First-principles data

## 2H-WS2 (P63/mmc) with Fe on 4.17% of the W sites (7.7×10²⁰ cm⁻³), bulk layered crystal, periodic array of neutral dopants, at the undoped r2SCAN+rVV10 lattice, site symmetry -6m2, no spin-orbit coupling
r²SCAN on r²SCAN+rVV10 geometries results
remark: not checked against measurements; another form is close in energy, and other methods may prefer it; the valence band edge is ill-defined
theoretical mean energy of the lowest majority-channel dopant-induced gap band relative to the valence-band maximum: 0.26 eV
theoretical E$_{IB}$,bottom − E$_V$ for the lowest majority-spin impurity band in the gap: 0.18 eV
theoretical maximum energy of the lowest majority-spin defect band in the gap above the valence band edge: 0.34 eV
occupancy f of the lowest majority-spin impurity band (IB) in the gap: 0.0 %
Fe weight of the lowest majority-spin impurity band in the band gap: 9 %
weight on atoms neighboring Fe of the lowest majority-spin impurity band in the band gap: 16 %